Simulation summary

r²SCAN predicts that Sc₅C₂Br₉ [P1̄] has a net magnetic moment of 0.00 μB/atom.
r2SCAN+rVV10 gives CsAsTe₂ [P2₁/c] a shear modulus of 8 GPa and a Young's modulus of 21 GPa.
r2SCAN+rVV10 predicts that Rh₃SbTe [Pmc2₁] has a density of 9.67 g/cm³, an energy above competing phases of 53 meV/atom, a cohesive energy of 4.89 eV/atom and a states at Fermi level of 0.49 per eV per atom.
r2SCAN+rVV10 gives the (501) surface plane of Cu₃Ga₃Te₄Se₂ [C2] a surface energy of 0.53 J/m2.
HSE gives Mn₃Si₂Se₆ [P3̄1c] a computed band gap of 2.11 eV.
r2SCANh predicts that Pb16Ti7SnO32 [Cm] has a computed band gap with spin-orbit coupling of 3.20 eV, a density of 7.09 g/cm³ and an energy above competing phases of 124 meV/atom.
r²SCAN predicts that the (112̄) surface plane of YTi₅N₄ [C2/m] has a surface energy of 1.50 J/m2.
r²SCAN gives ZrVSn [I4/mmm] a density of 7.14 g/cm³, an energy above competing phases of 53 meV/atom, a cohesive energy of 4.94 eV/atom and a states at Fermi level of 0.36 per eV per atom.
r²SCAN gives Gd₁₂Nb₃SbO₂₈ [C2/m] (remark: the magnetic order is undecided) a largest atomic moment of 6.88 μB, a magnetisation of 0.54 T and a lead of parallel spins over the best other order of -2 meV per magnetic atom.
DFT-LDA predicts that the (110) surface plane of tetragonal pentatungsten trisilicide has a work function of 4.97 eV.
r²SCAN predicts that Ca₂BiO₂(AsO₄) [Cmc2₁] has a density of 5.20 g/cm³, an energy above competing phases of -28 meV/atom and a cohesive energy of 4.94 eV/atom.
r²SCAN predicts that Hf₂ZrIrN [Cmcm] has a volume of 16.5 Å³/atom.
HSE gives Ba₂Sn [Pnma] a computed least direct gap of 0.36 eV and a computed band gap with spin-orbit coupling of 0.36 eV.
HSE predicts that Ag₂CdS₂ [P2₁/c] has a computed band gap of 1.00 eV.
r2SCAN+U gives Cu₄Mo₅O₁₇ [P1̄] a formation energy of -1.60 eV/atom.
r²SCAN predicts that Ni₄₀B₁₆S [P1] (no spin) has a formation energy of -0.24 eV/atom.
r²SCAN gives Ba2CaWO6 [I4/m] a formation energy of -3.08 eV/atom.
r²SCAN gives the (013) surface plane of Sc₅Ni₄Si₆ [Immm] (no spin) a work function of 3.66 eV.
r²SCAN predicts that LaMnFeGe₂ [I4̄m2] has a formation energy of -0.53 eV/atom.
r2SCAN+D4 predicts that VSCl [Pmmn] has a volume of 20.2 Å³/atom.
HSE gives GaSnO₃ [P3̄1m] a computed least direct gap of 2.92 eV and a computed band gap with spin-orbit coupling of 2.88 eV.
r2SCAN+rVV10 predicts that TlNd4Te3 [I4/mmm] has a volume of 31.9 Å³/atom.
r²SCAN gives NaCa3Pd8 [R3m] a density of 7.43 g/cm³, an energy above competing phases of -9 meV/atom, a cohesive energy of 3.96 eV/atom and a states at Fermi level of 0.43 per eV per atom.
optB86b-vdW predicts that La2C [R-3m] has a density of 5.97 g/cm³, an energy above competing phases of -9 meV/atom and a states at Fermi level of 0.65 per eV per atom.
r2SCAN+rVV10 gives ordered In₀.₅Al₀.₅N [Pna2₁] a net magnetic moment of 0.00 μB/atom.
r2SCAN+rVV10 predicts that the (101) surface plane of lithium hydrosulfide (LiSH) [Pcca] has an ionization energy of 5.52 eV.
r²SCAN predicts that the B interstitial (Bᵢ) in CaGdO₂ [R3̄m] has a change of the cell's net moment with one B atom added of 0.73 μB.
r²SCAN gives the (110) surface plane of Zr₄AlN₂ [Cmcm] a work function of 2.97 eV.
r²SCAN gives InNb3O9 [P21/m] a density of 5.70 g/cm³, an energy above competing phases of 63 meV/atom and a cohesive energy of 6.29 eV/atom.
r²SCAN predicts that the (112) surface of α-ThSi2-type LaGe2 [I41/amd] has an adsorption energy of whole NH3 in r2SCAN of -0.88 eV.
RPA, on RPBE's structures predicts that the (0001) surface plane of CaPd₃Au₂ [P6/mmm] (sites: 1) has an adsorption energy of CO in the RPA of -1.72 eV.
r²SCAN predicts that Sc₆AsS₃ [P2₁/m] has an elongation of the equilibrium shape of 1, a flatness of the equilibrium shape of 1.011, a share of the equilibrium shape on its main form of face of 20 %, a mean surface energy of the equilibrium shape of 1.01 J/m², a formation energy of a 5 nm particle of -1.408 eV per atom and a sphericity of the equilibrium shape of 0.92.